Q: What does GGA-PBE give for a nanosheet of Ga2Ag2SeSTe2 (lattice fixed to that of In2Ga2SeSTe2)?
A: The E_vac − E_VBM is 3.66 eV.

Q: What does GGA-PBEsol give for a nanosheet of Mo2S3Se (uniaxial ε = +0.75% along the shortest lattice translation) (remark: doubtful)?
A: The E_vac − E_VBM is 5.60 eV.